Calculated properties

SnZnCu2Se3S (space group Cm, monoclinic) by HSE06 => calculated smallest valence-to-conduction band separation at the same k-point 0.72 eV, calculated band gap with SOC 0.68 eV, calculated minimum vertical band gap in the presence of SOC 0.68 eV [experiment: Cu2ZnSn(S0.25Se0.75)4 (alloy, kesterite, I-4): optical gap 1.1 eV (film, solar cell absorber, S/(S+Se) ratio by EDS, external quantum efficiency)]
FeGaTeO6 (space group P-31c) by r²SCAN+U => AFM ordering temperature (TN) 61 K, mean-field critical temperature 79 K, Curie-Weiss temperature θCW -87 K, total magnon bandwidth W_mag 8.6 meV, maximum magnon velocity 5.7 km s⁻¹, minimum magnon velocity v_min 4.2 km s⁻¹
NaCuHfS3 (space group P21/m) by r²SCAN => NN Cu–S separation 2.28 Å, NN Hf–S separation 2.49 Å, NN Na–S separation 2.90 Å
Mn3CrHf2 (space group R-3m, rhombohedral) by r²SCAN => enthalpy of formation -0.14 eV per atom
RuNiNb6 (space group I4/mmm, tetragonal) by r²SCAN => L* 85, CIELAB red-green coordinate a* -1, CIE b* 6, metric chroma C*ab 6
Ta2Nb (space group I4/mmm) by r²SCAN => electronic density of states at the Fermi level N(EF) 1.30 per eV per atom
Co3Rh (space group P63/mmc) by r²SCAN => ρλ product along the least favorable axis 10.9 ×10⁻¹⁶ Ω m², current spin polarisation P 34 %
MnAu8Zn6 (space group R-3) by r²SCAN => magnetization M 0.00 μB/atom